First-principles data

Formula, Symmetry, Case, Method, Remark, Result
normal Si-Si bond near the interface between Si(001) and Si4O5N2, -, "1.0 Å into the Si from interface 1, total charge 0, reaction: among the atoms of Si-Si + HCl, a step that breaks Si-Si and Cl-H and forms Si-H, Si-Cl and Si-H", r²SCAN, one path at one site in one model; a more direct path may be much lower; not checked against measurements, energy of the transition state with respect to the neutral site plus free HCl 0.86 eV
gas-phase dissociative electron attachment e⁻ + Mg(NMe2)2 → Mg(NMe2)⁻ + NMe2, -, -, PBE0-D3(BJ)//ωB97X-D3(BJ), not checked against measurements, thermochemical threshold E_th(0 K) 1.49 eV
low-density a-InGaZnO4 model with ρ = 4.75 g·cm⁻³, -, "Ga atom (bonded to 4 O at 1.82 to 1.84 Å), defect-free, quenched sample 3", r²SCAN, such values missed their lab check; a learned potential made the glass, ⁷¹Ga C_Q -9.5 MHz; quadrupole asymmetry parameter η 0.70
am-Ga2O3, -, "O atom (neighbours Ga at 1.84 Å (which has 5 O), Ga at 1.86 Å (4 O), Ga at 1.97 Å (6 O)), defect-free, quenched sample 3, 1 eV broadening, energy scale calibrated to ZnO's measured peak", r2SCAN with half a core hole, not checked against measurements; a learned potential made the glass, O K-edge absorption cross section at the 1st of 2 peaks 1.19 Mb; maximum cross-section σ_max of O K-edge absorption peak 2 of 2 1.11 Mb
amorphous Al2O3 surface bearing 7.2 OH groups per nm², -, "reaction C6H5O* + H* → phenol at a full inhibitor layer of phenol (bound by phenol + OH* → C6H5O* + H2O; 3.6 per nm²), 1.11 nm² cell", transition-state theory on ωB97M-V//r2SCAN+rVV10, r2SCAN+rVV10 missed its lab check on layers' densities and losses; one patch of a glass that a learned potential made; the slab has a lower form, "E_a(forward, 250 °C) in the Arrhenius rate law 0.48 eV; log10 of the forward reaction rate constant in s⁻¹, T = 250 °C 7.9; base-10 logarithm of the reverse rate coefficient in s⁻¹ at 250 °C 10.6; E_A (Arrhenius) for volatile product desorption at 250 °C 0.88 eV; 250 °C desorption rate constant of the gaseous product, as log10(k/s⁻¹) 9.2"
Ni (nickel), "Fm-3m, No. 225", "gold as a solute on the (111) face, unreconstructed, with the B step (close-packed, with a triangular microfacet), on the vicinal (332) surface with terraces 11.3 Å wide, one Au per 7.3 Å of step", PBEsol, not checked against measurements, "terrace-to-step segregation energy (lowest-energy site on each, positive for enrichment at steps) 0.21 eV; ΔE_step per unit step length (Au, terrace → step) -29 meV/Å; dilute-limit Boltzmann estimate of log10(best step site occupancy/best terrace site occupancy) at 25 °C 3.5; dilute-limit Boltzmann estimate of log10(best step site occupancy/best terrace site occupancy) at 200 °C 2.2; dilute-limit Boltzmann estimate of log10(best step site occupancy/best terrace site occupancy) at 400 °C 1.6"
"V_O–H complex near the a-SiO2/a-InGaZnO4 interface, model 2", -, 3.2 Å into the amorphous InGaZnO4 from interface 1, HSE06, one site in one model; one charge is only metastable; the glass itself may hold the carrier; the passivant doesn't stay bonded at the defect; includes a wider rearrangement of the stack; an unsure charge correction; this method missed its lab check, (+3/+1) charge transition level above the a-InGaZnO4 VBM 2.68 eV
"elementary step Co(CH2CHCH2)* → Co(CH2CHCH)* + H* on CoSi(100) (Co/Si termination, Si precoverage 15.4 nm⁻²)", -, 1.17 nm² cell, rev-vdW-DF2, "the surface itself rearranges; the barrier may be too low, as DFT didn't follow the whole path", "length of the breaking C-H bond in the transition state 1.54 Å; ν_imag of the transition state (magnitude, slab frozen) 880 cm⁻¹; q_Bader(ads) at the TS -0.97 e; ZPE correction to E_a,fwd -0.13 eV"
an O vacancy near the interface of monoclinic ZrO2(001) on amorphous SiO2, -, "0.6 Å into the amorphous SiO2 from interface 1, at a site bonded to 1 Si + 1 Zr, Fermi level at the VBM of monoclinic ZrO2, against O2 molecules", HSE06, one site in one model; not checked against measurements, formation energy (q = +2) -3.23 eV; formation energy (q = +1) 1.25 eV; formation energy (q = 0) 5.22 eV; formation energy (q = -1) 10.22 eV; formation energy (q = -2) 15.84 eV
the reaction CH2NHC* → CHNHC* + H* on Ru(10-11), -, -, harmonic transition-state theory on rev-vdW-DF2, this method missed its lab check on barriers, "log10 of the forward rate constant in s⁻¹ at 200 °C 10.3; log10 of the forward rate constant in s⁻¹ at 300 °C 10.8; log10 of the forward rate constant in s⁻¹ at 400 °C 11.2; log10 of the reverse rate coefficient in s⁻¹ per surface site at 300 °C, for unit coverages of the reacting species 7.1"
gas-phase reaction Ir(CH2CHCH2)(CO)3 + HI → IrI(CO)3 + CH3CHCH2, -, -, PW6B95-D3(BJ)//ωB97X-D3(BJ), the same calculation in ωB97M-V missed its lab check on transition metals' reaction enthalpies, enthalpy change of the reaction at 298 K -102.2 kJ/mol
organosilicate glass (SiCOH) with one methyl group to each Si (modelled as Si22C22O33H66), -, "one Ar atom, at one cell's bottleneck, centred 1.66 Å from the nearest atom of the undisturbed glass, closest contact Ar to H 2.53 Å, at the transition state", r2SCAN+rVV10, "the glass is a bond-switching model; the gas only turns or shifts at the saddle; one of the path's saddles is unconfirmed, so the barrier may be too low", Bader charge on Ar -0.01 e; greatest distance moved by any atom of the glass 1.01 Å; host strain energy 0.22 eV
amorphous Si3N4 with 4.3 NH2 and 4.3 NH per nm², -, "reaction OctPO3H2 → C8H18O3P* + H* (by O-H scission, opening one of the surface's Si-N bonds; OctPO3H2 = octylphosphonic acid), 2.33 nm² cell, gas at 10 Pa", transition-state theory on optB88-vdW//r2SCAN+rVV10, r2SCAN+rVV10 missed its lab check on sticking probabilities; a higher saddle may lie on the way; its edge-sharing tetrahedra may be unusually reactive; one patch of a glass that a learned potential made; the slab has a lower form, log10 of the forward rate constant from the adsorbed state (s⁻¹) at 250 °C 12.1
Mo (molybdenum), "Im-3m, No. 229", "substitutional Zn on the Mo site at the 1/2⟨111⟩ screw dislocation, Burgers vector 1/2⟨111⟩, line along ⟨111⟩, one defect per 8.1 Å of line", PBEsol, the same calculation in r2SCAN missed its lab check in other metals, "defect–dislocation binding energy, positive for attraction 0.57 eV"
epitaxial In0.5Al0.5As/In0.5Ga0.5As(001) stack with In0.5Al0.5As strained to the in-plane lattice constant of In0.5Ga0.5As, -, interface 2, TASK, the alloy is an ordered stand-in; not checked against measurements, conduction band offset (CBM of In0.5Al0.5As less that of In0.5Ga0.5As) 0.80 eV
α-cristobalite SiO2(101) surface with 4.9 single silanol groups per nm², -, "Hf atom (in a molecule with no bond to the surface; bonded to 4 N) of intact adsorbed Hf(NEt2)4, coverage 0.61 per nm²", PBEsol ΔSCF on r2SCAN+rVV10 geometries, "not checked against measurements; at best metastable, as a reacted form is lower; less sure for a transition metal in a compound", core-level Hf 4f7/2 binding-energy shift (relative to Hf bonded to 4 N in gaseous Hf(NEt2)4) 0.57 eV
isolated system of two neutral tin atoms, -, lowest electronic state found, scalar-relativistic r2SCAN, -, energy of the next electron configuration found above the lowest at 0.9 Å separation 0.32 eV; energy of the next electron configuration found above the lowest at 2 Å separation 0.21 eV; energy of the next electron configuration found above the lowest at 2.2 Å separation 0.40 eV; energy of the next electron configuration found above the lowest at 2.4 Å separation 0.28 eV
AlN (aluminum nitride), -, "silicon on the nitrogen site (Si_N), charge -1, no free-carrier scattering, 1e20 defects/cm³, averaged over directions", r2SCAN + T-matrix and Boltzmann transport, this method missed its lab check on dopants that give free carriers; the defect's scattering is probably a little low; the change in the bonds probably reaches beyond the atoms calculated, κ_lat at 300 K with boundary scattering (L = 20 nm) 26.7 W m⁻¹ K⁻¹; κ_lat at 300 K with boundary scattering (L = 100 nm) 52.7 W m⁻¹ K⁻¹; κ_lat at 300 K with boundary scattering (L = 1000 nm) 87.3 W m⁻¹ K⁻¹
amorphous In-Ga-Zn oxide (In:Ga:Zn = 5:1:3), -, "In atom (bonded to 5 O; 2.94 Å from the defect) at an O vacancy (charge +2; the missing O was bonded to 3 In; nearest metals In at 2.3 Å, In at 2.6 Å, In at 2.6 Å, Zn at 2.9 Å and In at 2.9 Å)", HSE06 on r2SCAN geometries, "such values missed their lab check, which had only other elements; a learned potential made the glass", ¹¹⁵In C_Q 275 MHz
monoclinic HfO2(-111) hydroxylated to 2.3 bridged and 2.3 terminal OH groups/nm², -, "F atom (in F5W; bonded to W; F-W 1.84 Å) of the adsorbed product of the step O-H* + WF6 → O-WF5* + HF, coverage 0.76 per nm²", HSE06 ΔSCF on r2SCAN+rVV10 geometries, not checked against measurements; the product may have lower forms, ΔBE(F 1s) vs. F bonded to W in WF6(g) -3.22 eV
gas-phase reaction Pd(dmae)2 → Pd(dmae) + dmae, -, dmae: 2-dimethylaminoethoxo, a collision-limit estimate on CCSD(T)//PBE0-D3(BJ), not checked against measurements, upper-limit estimate of log10(k_∞ / s⁻¹) at T = 200 °C -26.2; upper-limit estimate of log10(k_∞ / s⁻¹) at T = 300 °C -17.7; upper-limit estimate of log10(k_∞ / s⁻¹) at T = 400 °C -11.7
Sb substitutional at the Mo site of freestanding single-layer 2H-MoTe2, -, -, r2SCAN+rVV10 + SOC, such values missed their lab check, E(-/0) - E_VBM 0.61 eV; E_CBM - E(-/0) 0.43 eV; ε(0/-1) vs. vacuum -4.34 eV; E(2-/-) - E_VBM 1.41 eV; E_CBM - E(2-/-) -0.37 eV; ε(-1/-2) vs. vacuum -3.53 eV
zirconium tin carbide MAX phase, "P6_3/mmc, No. 194", -, r2SCAN + Boltzmann transport with electron-phonon scattering, this method missed its lab check on Hall coefficients for a constant mean free path, "ordinary low-field Hall coefficient R_H for B ∥ a at 295 K (negative for electrons) -2.14 ×10⁻¹⁰ m³/C; low-field ordinary R_H (295 K, H ∥ c) 0.086 ×10⁻¹⁰ m³/C; ordinary Hall coefficient R_0 in the weak-field limit at 295 K, averaged over directions (negative for electron-like carriers) -1.40 ×10⁻¹⁰ m³/C; lattice-scattering-limited Hall mobility at 295 K based on averages over directions 8.0 cm² V⁻¹ s⁻¹"
gas-phase oxidative addition of H2 to Ir(acac)(CO) to give IrH2(acac)(CO), -, acac: acetylacetonate, PBE0-D3(BJ)//ωB97X-D3(BJ), the same calculation in ωB97M-V missed its lab check on transition metals' reaction enthalpies, enthalpy change of the reaction at 298 K -196.4 kJ/mol
interstitial O2 in amorphous InGaZnO_x (In:Ga:Zn = 3:1:1), -, "charge -1, as a superoxide ion, with O bonded to In at 2.31 Å, In at 2.60 Å, and O bonded to In at 2.28 Å", r²SCAN, a learned potential made the glass, distance between the two bonded oxygen atoms 1.323 Å; wavenumber of the highest harmonic normal mode of the defect in a frozen host 1180 cm⁻¹; average Bader charge of those O atoms -0.40 e
elementary step SiF2* → SiF* + F* on the Si termination of C54-TiSi2(111) at 17.6 nm⁻² Si precoverage, -, 1.36 nm² cell, rev-vdW-DF2, not checked against measurements; the surface itself rearranges; the layer rearranges into a lower form than its reference; the layer has a lower arrangement that the search missed; the search may have missed a lower arrangement of the layer, reaction energy at infinite separation of the adsorbed species 0.28 eV
dissociative ionization of gaseous ZrCl2(OH) into ZrCl(OH) + Cl⁺ + 2 e⁻ by electron impact, -, -, B2GP-PLYP-D3(BJ)//ωB97X-D3(BJ), not checked against measurements; a ground state's spin is unsure, thermochemical threshold E_th(0 K) 18.27 eV
bare TiN(100), -, "reaction [C2H3O2]* + Mo(C6H6)2 → [C2H3O2]Mo(C6H6)* + C6H6 at a full inhibitor layer of acetic acid (bound by AcOH → C2H3O2* + ½ H2; 5.6 per nm²), less one molecule per cell,, 1.78 nm² cell, gas at 10 Pa", transition-state theory on rev-vdW-DF2//r2SCAN+rVV10, "not checked against measurements; from a constrained structure, not a true saddle; its electronic state is in doubt; with estimated vibrations", base-10 logarithm of the reverse rate coefficient in s⁻¹ at 250 °C -23.1
SiO2 on Si(001), -, added Cl atom (bonded to 1 Si at 2.02 Å; 4.0 Å into the amorphous SiO2 from the interface) at an O dangling bond (backed by one Si) with Cl in place of the O (charge 0; 4.0 Å into the amorphous SiO2 from the interface) in a stack, HSE06, one small model of the interface, ground-state IAO charge of Cl -0.29 e
the reaction MoOCl3* → MoOCl2* + Cl* on Mo/N-terminated β-Mo2N(001), -, -, RPBE//rev-vdW-DF2, this method puts whole depositions too far uphill, reaction energy at infinite separation of the adsorbed species 0.19 eV
amorphous indium gallium zinc oxide with an atomic ratio of In:Ga:Zn = 1:1:2, -, "O atom (bonded to 4 In; 3.84 Å from the defect) at interstitial H (charge +1; as a hydroxyl; nearest metals Ga at 2.4 Å, Zn at 2.6 Å, Zn at 2.8 Å, Ga at 2.8 Å and In at 3.0 Å)", r²SCAN, "not checked against measurements; a learned potential made the glass; without the cell's charged background, about 0.2 eV higher per unit of positive charge; with the core hole its sign may differ", initial-state ΔBE(O 1s) vs. the O mean in the defect-free film -0.25 eV; change in the atom's initial-state O 1s binding energy on introducing the defect 0.07 eV
"solution-phase oxidation by ClO⁻ of the Si–Ge linkage in Si(GeH3)(OH)2–GeH3 (a cluster mimicking SiGe, with water as solvent)", -, "3 further explicit waters, etchant at 1 mol/L, multistep oxidation", ωB97M-V/C-PCM//B3LYP-D4, this method missed its lab check, "G_rel of the reactant complex (RC) at 25 °C, with the infinitely separated reactants set to zero 10.9 kJ/mol; relative Gibbs energy of the intermediate adduct (25 °C, separated reactants taken as zero) 25.1 kJ/mol; Gibbs energy of the second transition state relative to the separated reactants (Ge-O forms, Si-Ge breaks and O-Cl breaks, 25 °C) 38.5 kJ/mol; Gibbs energy ΔG of the post-reactive complex relative to the reactants at infinite separation (25 °C) -447.8 kJ/mol"